Simulation summary

Calculations on a (100)-oriented surface of Ni₃Ge in I4/mmm (film 9.0 angstroms in thickness) with DFT (PBEsol) yield a work function of 4.86 eV.
Calculations on a (101̄1)-oriented surface of Co₅Te₆ in R3̄ (film 5.4 angstroms in thickness) with HSE06 hybrid DFT yield a work function of 4.78 eV.
With DFT (PBEsol), we obtain for the (100) surface of La4GaSb in C2/c (12.3 Å film) a work function of 2.72 eV.
Calculations on the (001) surface of FePt3Ga in C2/c (8.7 Å film) with HISS yield a work function of 5.05 eV.
Calculations on the (110) surface of CuTeSe in P213 (8.9 Å film) with HSE06 hybrid DFT yield a work function of 5.31 eV.
Calculations on a (101̄0)-oriented surface of KSrSb in P6₃/mmc (film 20.0 angstroms in thickness) with DFT (PBEsol) yield a work function of 3.67 eV.
Calculations on the (11-20) surface of Sc2HfIr2 in P-3m1 (8.9 Å film) with r2SCAN meta-GGA yield a work function of 3.78 eV.
Calculations on a (110)-cut slab of YZrZn₂ (thickness ≈ 7 Å, indices referred to the ordered cell) with WC yield a work function of 2.84 eV.
Calculations on the (010) surface of La6Co2N in C2/m (7.7 Å film) with HSE06 hybrid DFT yield a work function of 2.31 eV.
With DFT (PBEsol), we obtain for a (110)-oriented surface of CdS in P4₂/mnm (film 17.5 angstroms in thickness) (remark: doubtful) a work function of 4.82 eV. When CdS (P63mc) is measured, the work function is 5.01 eV.
With HSE12s, we obtain for a (100)-cut slab of SrPt₂ZnGe (ca. 9 Å thick, in the ordered crystal's own setting, outermost Pt sites occupied by Pd) a work function of 3.62 eV.
With r2SCAN+SOC, we obtain for the (100) surface of Zr2ZnAl in I4/mmm (6.4 Å film) a work function of 3.71 eV.
With DFT (PBEsol), we obtain for a (110)-oriented surface of Ca₄AuSnN₂ in Amm2 (film 4.3 angstroms in thickness) a work function of 3.21 eV.
With DFT (PBEsol), we obtain for a (112̄0)-oriented surface of SrIrNiZn in R3m (film 8.4 angstroms in thickness) a work function of 3.95 eV.
With vdW-DF-C09, we obtain for the (11-20) surface of CoCuAl5 in R3m (7.0 Å film) a work function of 4.01 eV.
With DFT-LDA, we obtain for a (010)-oriented surface of VWMo₂Si₈ in Cmm2 (film 11.7 angstroms in thickness) a work function of 4.56 eV.
With DFT (PBEsol), we obtain for a neutral indium monovacancy (VIn) (site 3 of 8) in a sheet of In₄Se₃S (32-atom supercell) (remark: doubtful) a work function of 5.59 eV.
Calculations on a (110)-oriented surface of Ca₄Ga₂N in I4₁/amd (film 8.4 angstroms in thickness) with r2SCAN meta-GGA yield a work function of 2.59 eV.
Calculations on a neutral tellurium monovacancy (VTe) (next to 2 Hf and 1 Ti) in a sheet of Hf₂ZrTiTe₈ (36-atom supercell) with AM05 yield a work function of 4.68 eV.
Calculations on a sheet of Zr3TaS8 in R-3m (1 layer) with HSE12 yield a work function of 5.19 eV.
Calculations on a (100)-cut slab of La₂NBi (around 7 angstroms thick, outermost lanthanum swapped out for indium) with HISS yield a work function of 3.72 eV.
Calculations on a (110)-oriented surface of MgSc₂Zn in P4mm (film 4.4 angstroms in thickness) with HSE06 hybrid DFT yield a work function of 3.23 eV.
With r2SCAN meta-GGA, we obtain for the (10-11) surface of V6Fe7 in R-3m (3.9 Å film) (remark: doubtful) a work function of 4.14 eV.
Calculations on a (112̄0)-oriented surface of Pd₈AuSn₆ in R3̄ (film 7.8 angstroms in thickness) with HSE06 hybrid DFT yield a work function of 4.44 eV.
With vdW-DF-cx, we obtain for the (100) surface of CaHf2Ir2 in I4/mmm (8.8 Å film) (remark: doubtful) a work function of 2.99 eV.
With r2SCAN meta-GGA, we obtain for the (110) surface of MgTaIr2 in P4/mmm (4.2 Å film) a work function of 4.41 eV.
Calculations on a (100)-oriented surface of CaZn₂AlSi in I4̄m2 (film 10.0 angstroms in thickness) with TASK yield a work function of 3.57 eV.
Calculations on the (100) surface of Co6Pd in I4/mmm (5.1 Å film) with r2SCAN+rVV10 (remark: doubtful: the cells may differ in a second way, such as a distortion that only some of them made, so their differences needn't come from the stated change) yield a work function of 4.58 eV.
Calculations on a (110)-oriented surface of Hf₅Zn in P4/mmm (film 4.4 angstroms in thickness) with DFT-LDA yield a work function of 3.71 eV.
With r2SCAN meta-GGA, we obtain for a (100)-oriented surface of Ti₃GaN in P4/mbm (film 11.3 angstroms in thickness) a work function of 2.67 eV.
Calculations on a (001)-oriented surface of Ti₅VIr₆ in Immm (film 6.1 angstroms in thickness) with r2SCAN meta-GGA yield a work function of 4.44 eV.
Calculations on a (111)-oriented surface of Ni₆Zn₂N in Fm3̄m (film 16.6 angstroms in thickness) with r2SCAN meta-GGA yield a work function of 5.28 eV.